First-principles data

crystal  symmetry  method  bulk modulus [GPa]
La2MgIr4Ge3  P-4m2, No. 115  DFT-r2SCAN  147
ZrWAl6  P4/mmm, No. 123  DFT-r2SCAN  132